{"compound": "adsorbed H2O on Al/Ir-terminated IrAl(110)", "method": "optB88-vdW//rev-vdW-DF2", "remark": "the same calculation in rev-vdW-DF2 missed its lab check on binding energies", "harmonic free energy of adsorption at 10 Pa (200 °C) [eV]": 0.47, "harmonic free energy of adsorption at 10 Pa (300 °C) [eV]": 0.69, "harmonic free energy of adsorption at 10 Pa (400 °C) [eV]": 0.90}
{"compound": "adsorbed SiI3CH3 on Si-terminated C54-TiSi2(111)", "method": "optB88-vdW//rev-vdW-DF2", "remark": "the same calculation in rev-vdW-DF2 missed its lab check on binding energies", "harmonic free energy of adsorption at 10 Pa (200 °C) [eV]": 0.58, "harmonic free energy of adsorption at 10 Pa (300 °C) [eV]": 0.85, "harmonic free energy of adsorption at 10 Pa (400 °C) [eV]": 1.11}